Calculated properties

GGA-PBEsol run on AuZnGa₂ (No. 63), using the CuZnGa₂ cell parameters finished: density of states within about 0.2 eV of the Fermi level = 0.221 states/eV per atom
r²SCAN run on WMoSi₃C₅ (No. 160), (0001) plane strained biaxially by -4.5%, remaining dimensions unchanged finished: density of states within about 0.2 eV of the Fermi level = 0.380 states/eV per atom, energy relative to the unstrained cell = 89.71 meV/atom, mean in-plane stress, positive in tension = -30.49 GPa
HSE03 run on Te (No. 221) finished: density of states within about 0.2 eV of the Fermi level = 0.542 states/eV per atom, mean Fermi velocity = 16.36 10⁵ m/s
r²SCAN run on TiW₆Al (No. 166) finished: density of states within about 0.2 eV of the Fermi level = 0.713 states/eV per atom, shear modulus (Hill average) = 94.58 GPa, Young's modulus (Hill average) = 253.0 GPa, elastic constant C11 = 404.9 GPa, elastic constant C12 = 202.9 GPa, elastic constant C13 = 171.6 GPa
r²SCAN run on Bi2Au2Sn (P3m1) finished: density of states within about 0.2 eV of the Fermi level = 0.524 states/eV per atom
r²SCAN run on ordered W₁.₅Mo₁.₅Pt (No. 115), (001) plane strained biaxially by +2.4%, remaining dimensions unchanged finished: density of states within about 0.2 eV of the Fermi level = 0.802 states/eV per atom, energy relative to the unstrained cell = 32.98 meV/atom, mean in-plane stress, positive in tension = 13.63 GPa
GGA-PBEsol run on B2 PdIn, (111) biaxial strain, ε = +3% finished: density of states within about 0.2 eV of the Fermi level = 0.371 states/eV per atom, mean in-plane stress, positive in tension = 6.088 GPa
GGA-PBEsol run on Au₆In₂SnSb (No. 25) finished: density of states within about 0.2 eV of the Fermi level = 0.386 states/eV per atom